In2BiSb (space group P-4m2); DFT-r2SCAN; Voigt–Reuss–Hill shear modulus: 18.72 GPa; Young's modulus E in the Hill approximation: 48.55 GPa; C11: 68.29 GPa; C12: 19.91 GPa; C13: 31.36 GPa; C33: 56.14 GPa